DFT results

Formula	Space group	Method	Remark	Result
PtS<sub>3</sub>Si	C2/m	r2SCAN+rVV10	-	E<sub>form</sub> -0.62 eV atom⁻¹
F<sub>4</sub>Gd<sub>4</sub>LaO<sub>8</sub>Te<sub>2</sub>Y<sub>3</sub>	Amm2	r2SCAN	the magnetic order is undecided	net magnetization 0.00 μB per atom